Calculated properties

formula & space group & case & method & E(+1/0) - E_VBM [eV] & E_CBM - E(+1/0) [eV] & E(0/−1) - E_VBM [eV] & E_CBM - E(0/−1) [eV] \\
\hline
α-iron tetraphosphide & P2₁/c & substitutional O on the P site (OP), on the 4e position, fractional coordinates 0.35, 0.11, 0.15 & r2SCAN with HSE06 band edges & 1.10 & 0.94 & 1.65 & 0.40 \\